- Si<sub>3</sub>N<sub>4</sub> on polar GaN surfaces, Ga atom (bonded to 1 H at 1.76 Å and 4 N at 2.00 to 2.01 Å; bonded to the added H; 4.0 Å into the GaN from the interface at the N face (000-1) of GaN) at interstitial H (charge -1; 4.6 Å into the GaN from the interface at the N face (000-1) of GaN) in a stack: HSE06 ΔSCF (remark: atoms' shifts narrowly missed their lab check; one small model of the interface) Ga 2p binding energy shift with respect to the same atom without the defect -0.78 eV